SevenNet-l3i5 (machine-learned potential) predicts that Co3PtSi4 (R3) has a bulk modulus of 228 GPa. r2SCAN gives intermetallic YGa$_2$ (No. 191) (uniaxial strain ∥ [0001]: +3%, transverse dimensions constant) a density of states within about 0.2 eV of the Fermi level of 0.365 states/eV per atom, a mean Fermi velocity of 6.794 10⁵ m/s and an energy relative to the unstrained cell of 7.174 meV/atom. PW91 gives a sheet of PtSe2 (on the lattice of ZrSe2) a lowest optical phonon at the zone centre (negative if imaginary) of 165.1 cm⁻¹. PBE gives a sheet of GeBiInTe$_4$ (uniaxial strain of +1.2% parallel to the shortest primitive vector) an energy relative to the unstrained cell of 0.317 meV/atom and a uniaxial stress, positive in tension of 0.491 N/m.